Simulation summary

Compound & Symmetry & Functional & Result & experimental value \\
\hline
ScFrTe$_2$ & No. 194 & PET-MAD-S 1.6 (machine-learned potential) & lowest Γ-point phonon frequency excluding acoustic modes (imaginary reported as negative) 27.22 cm⁻¹ & - \\
Cu$_2$Ni$_3$La & No. 65 & r²SCAN+rVV10 & ΔE$_f$ -0.21 eV/atom & Cu2Ni3La (P6/mmm): formation enthalpy = -128.3 kJ/mol (298 K) \\